DFT results

RPBE at r2SCAN's lattice gives a pair made of an O monovacancy and H in an interstitial position in hafnon (HfSiO₄) (charge -1, C1 symmetry) a shortest H–Hf bond length at the defect of 1.934 Å.